{"formula": "SnGeO3", "sg": "P21/c", "xc": "r2SCAN+rVV10", "volume [Å³ per atom]": 17.5}